DFT results

Q: What does PBEsol+DMFT give for tetragonal MnCuZn6 (space group P4/mmm) (+2% (001) biaxial strain)?
A: The largest long-lived d-shell local moment in the paramagnetic state is 2.671 μ_B and the largest instantaneous d-shell moment m_inst is 2.961 μ_B.

Task: estimate the PBEsol+DMFT result for tetragonal Mo2FeB2 (molybdenum iron boride) (space group P4/mbm).
Answer: largest long-lived d-shell local moment in the paramagnetic state 1.602 μ_B and largest instantaneous d-shell moment m_inst 2.203 μ_B

Q: What does PBEsol+DMFT give for AgFeIr2 (space group Fm-3m)?
A: The largest long-lived d-shell local moment in the paramagnetic state is 2.698 μ_B and the largest instantaneous d-shell moment m_inst is 2.902 μ_B.

Task: estimate the PBEsol+DMFT result for tetragonal Ni4PtAl3 (space group P4/mmm).
Answer: largest long-lived d-shell local moment in the paramagnetic state 0.047 μ_B, largest instantaneous d-shell moment m_inst 0.963 μ_B and quasiparticle mass enhancement 1.255

Q: What does PBEsol+DMFT give for tetragonal FeCo3Al2 (space group P4/mmm) (+0.5% strain applied along the [001] axis)?
A: The largest long-lived d-shell local moment in the paramagnetic state is 2.522 μ_B and the largest instantaneous d-shell moment m_inst is 2.748 μ_B.

Task: estimate the PBEsol+DMFT result for NbMoPt6 (space group P4/mmm) (-1.5% biaxial strain in the (001) plane, other dimensions held).
Answer: largest long-lived d-shell local moment in the paramagnetic state 1.084 μ_B, largest instantaneous d-shell moment m_inst 2.076 μ_B and quasiparticle mass enhancement 1.429

Q: What does PBEsol+DMFT give for Ti5C2N3 (space group Immm) (+3% biaxial strain in the (001) plane)?
A: The largest long-lived d-shell local moment in the paramagnetic state is 0.123 μ_B, the largest instantaneous d-shell moment m_inst is 1.469 μ_B and the quasiparticle mass enhancement is 1.157.

Task: estimate the PBEsol+DMFT result for MnPt2 (space group C2/m).
Answer: largest long-lived d-shell local moment in the paramagnetic state 3.929 μ_B and largest instantaneous d-shell moment m_inst 4.035 μ_B